LDA gives Cu2Sb2Te5 (P-3m1) (remark: doubtful) a DOS near EF (about ±0.2 eV) of 0.625 states/eV per atom.

PET-OMAD-S (machine-learned potential) predicts that C14 YOs2 (P6_3/mmc, hexagonal) has an atomic volume of 17.5 Å^3/atom.